Calculated properties

With r2SCAN on HSE06 geometries, we obtain for the Hf_Y-Ca_Y associate in cubic yttrium(III) oxide (space group Ia-3) (charge -1, spin 1/2, on the Y site with 6 O at a mean 2.28 Å and the Y site with 6 O at a mean 2.28 Å, about C1 symmetry) a net spin on all the Ca atoms of 0.00 electrons, a net spin on all the Hf atoms of 0.00 electrons, a net spin on all the O atoms of 0.39 electrons and a net spin on all the Y atoms of 0.60 electrons.
With hybrid DFT (HSE06), we obtain for Ca on Ga's site next to Li on Ga's site in wurtzite GaN (space group P63mc) (charge -2, spin 1/2, about Cs symmetry) a net spin on all the Ca atoms of 0.04 electrons, a net spin on all the Ga atoms of -0.01 electrons, a net spin on all the Li atoms of 0.00 electrons and a net spin on all the N atoms of 0.96 electrons.